WRu2Si [P4/mmm], (110) surface, 6.0 Å film | DFT-HSE06 (remark: doubtful: it includes the strain energy of another functional's geometry) | surface energy γ: 2.87 J/m^2
ordered Ca2Pb3As3O12Br0.5Cl0.5 [P-3] | MS0 (remark: doubtful: it includes the strain energy of another functional's geometry) | E_f: -1.84 eV/atom
Pt2AuGa2 [P4/mbm], (1 0 0)-oriented surface, 7.4 Å thick | DFT-r2SCAN | surface energy γ: 1.24 J/m^2
Ni2TlSe2 [I4/mmm] | DFT (LDA) | near-Fermi-level density of states (DOS, window half-width ≈ 0.2 eV): 0.972 states/eV per atom
Zr2WTi2C5 [R3m], P at the C position (next to 3 Ti and 3 W), 1 of 20 replaced | SOGGA | near-Fermi-level density of states (DOS, window half-width ≈ 0.4 eV): 0.210 states/eV per atom
BaGa3 [P63/mmc], (10-11)-oriented surface, 7.3 Å thick | DFT-r2SCAN | near-Fermi-level density of states (DOS, window half-width ≈ 0.2 eV): 0.502 states/eV per atom
GeSi5 [P-6m2], neutral Si vacancy (site 4 of 5), 48-atom cell | r2SCAN+rVV10 (remark: doubtful: the cell, or its vacuum, may be too small for this result) | computed largest energy gap near the Fermi level: 0.401 eV | computed energy gap between occupied and unoccupied states: 0.401 eV
Co3Cu4 [I4mm] | r2SCAN+rVV10 (remark: doubtful: it includes the strain energy of another functional's geometry) | E_f: 0.09 eV/atom
θ-alumina [C2/m], Rh at the Al position (6-fold site), 1 of 24 replaced | DFT-HSE06 | a-axis length: 11.84 angstrom | b-axis length: 2.920 angstrom | lattice parameter c: 5.623 angstrom | mean dopant-site bond length (CN = 6): 2.021 angstrom | volumetric strain based on volume per atom: 0.997 %
Fe6Co5Ni, (10-10) slab, ~10 Å slab cut parallel to {211} of the cubic parent structure, with Pt occupying the outermost Fe sites | BEEF-vdW | net spin moment: 1.90 μB/atom
Zr2Ti3RuN6 [C2/m], (0 1 0)-oriented surface, 4.6 Å thick | DFT-HSE06 (remark: doubtful: it includes the strain energy of another functional's geometry) | surface energy γ: 2.78 J/m^2
Na2TiTeO6 [R-3] | DFT-HSE06 | V/N: 10.9 Å3/atom
CaMg6Cu6 [C2/m], Zn substituting for Cu (site 2 of 2), 1 in 12 | HSEsol | near-Fermi-level density of states (DOS, window half-width ≈ 0.4 eV): 0.325 states/eV per atom
MgZrNi2 [Amm2], (010) surface, 8.4 Å film | r2SCAN+rVV10 | surface energy γ: 1.93 J/m^2
BeZn4S5 [R3m] | PET-MAD-S 1.6 (machine-learned potential) (remark: without LO-TO splitting) | top zone-centre optical mode: 616 1/cm
CaMg5Sc4 [P4/mmm], neutral Ca antisite on the Mg site (site 3 of 3), 40-atom cell, chemical potentials of the pure elements | DFT-PBEsol | formation energy E_f: 1.00 eV